DFT results

Formula, Symmetry, System, Theory, Remark, Result
TaMoSe₃Te, Cm, "ultrathin sheet, 1-layer slab", HSE06+D3(BJ), -, computed min. direct gap 0.527 eV
SbPS₄, C222₁, -, HSE06, -, computed min. direct gap 2.877 eV
Cs₂RbI₃, Immm, -, HSE12s, -, computed min. direct gap 4.801 eV; harmonic average of the effective mass of holes over crystal directions 1.396 m0
(010)-oriented HgSnS surface, P2₁/m, 6.0-Å-thick slab, PBEsol, -, computed min. direct gap 1.079 eV
half-Heusler HfRhAs, F-43m, -, LDA, -, computed min. direct gap 0.238 eV
NaCdPS₄, I4̄, -, HSE06, -, computed min. direct gap 4.428 eV
La2OSe2, Cmc21, "(110) surface, 8.0 Å film", r2SCAN, -, computed min. direct gap 2.568 eV
(112̄0)-oriented KZnP surface, P6₃/mmc, 6.1-Å-thick slab, r²SCAN+rVV10, -, computed min. direct gap 1.379 eV
(112̄0)-oriented Ba₂Zn₂SiSn surface, P6̄m2, 9.0-Å-thick slab, HISS, -, computed min. direct gap 0.558 eV
ScBiS₂, -, "(010)-oriented slab, ~7 Å slab cut parallel to {11-20} of the hexagonal parent structure, with Y occupying the outermost Sc sites", r2SCAN, doubtful: the gap is so narrow that the bands may be crossed or inverted, computed min. direct gap 0.318 eV
antiferroelectric KCN, -, -, N12-SX, -, computed min. direct gap 7.242 eV
wolframite-type GaTaO4, P2/c, "(001) surface, 12.4 Å film", HSE06, -, computed min. direct gap 4.653 eV
SrCa2Te3, Immm, "(001) surface, 13.6 Å film", HSE12+SOC, -, computed min. direct gap 2.401 eV
(110)-oriented Ba₂GeO₂Te₂ surface, P2₁/m, 9.3-Å-thick slab, HSE06, -, computed min. direct gap 1.686 eV
(100)-oriented Ag₂HgGeTe₄ surface, I4̄2m, 9.5-Å-thick slab, PBEsol, -, computed min. direct gap 0.472 eV
PbZrF₆, -, "(110)-oriented slab, ~9 Å thick, outermost F replaced by Cl", LDA, -, computed min. direct gap 3.882 eV